crystal	space group	functional	stiffness coefficient c$_{11}$ [GPa]	stiffness coefficient c$_{12}$ [GPa]	stiffness coefficient c$_{13}$ [GPa]	stiffness coefficient c$_{22}$ [GPa]	stiffness coefficient c$_{23}$ [GPa]	stiffness coefficient c$_{33}$ [GPa]
K$_3$PuO$_4$(OH)$_2$·2H$_2$O	P2$_1$/c, no. 14	DFT (r2SCAN)	50.0	19.1	27.8	57.6	20.2	68.7